[DD-PBE0 on HSE06 geometries] rutile GeO2 in P4_2/mnm, no. 136, Cr replacing Ge, charge +1, spin 1/2, about D2h symmetry, nucleus: Ge with 6 O at 1.87 to 1.96 Å, 3.46 Å from the atom with the most spin, mean of 4 alike (remark: the sign means little, as η is near 1): ⁷³Ge quadrupolar coupling constant = -21.0 MHz